Simulation summary

Q: What does optB88-vdW give for the (100) surface of Co4Pt2Ni (C2/m) (8.5 Å film)?
A: The magnetic moment per atom is 1.22 μB per atom.

Task: estimate the DFT-PBEsol result for the (001) surface of Ru3Co (C2/m) (9.1 Å film) (remark: doubtful).
Answer: magnetic moment per atom 0.29 μB per atom

Q: What does DFT-PBEsol give for monoclinic TiNbVTaO8 (Pm)?
A: The magnetic moment per atom is 0.19 μB per atom.

Q: What does DFT-PBE give for a (100)-oriented tetragonal NaMnP surface (P4/nmm) (7.4 Å film)?
A: The magnetic moment per atom is 0.67 μB per atom.

Q: What does vdW-DF-cx give for a (11-20)-oriented trigonal PdNi2 surface (P-3m1) (4.0 Å film)?
A: The magnetic moment per atom is 0.63 μB per atom.

Q: What does DFT-PBE give for orthorhombic Li2VAlO4 (Pmmn)?
A: The magnetic moment per atom is 0.25 μB per atom.

Task: estimate the DFT-PBEsol result for orthorhombic Fe4MnPdPt2Ni8 (Fmm2).
Answer: magnetic moment per atom 1.33 μB per atom

Task: estimate the DFT-PBEsol result for the (100) surface of CeZnSbO (P4/nmm) (6.1 Å film).
Answer: magnetic moment per atom 0.22 μB per atom